Task: estimate the GGA-PBEsol result for the Sn-decorated Σ5 (310)[001] symmetric tilt grain boundary in bcc Mo (solute coverage of 1.27 nm⁻²) (remark: the same calculation in r2SCAN missed its lab check).
Answer: min. E_seg, E(most stable segregation site) − E(most stable site in bulk Mo) -0.65 eV